Calculated properties

Ge2HfO8Si (P2), neutral point defect V_Ge (site 2 of 2), 24-atom cell by r2SCAN+rVV10 -> calculated maximum bandgap in the neighbourhood of the Fermi energy 2.518 eV, calculated HOMO-LUMO gap 0.000 eV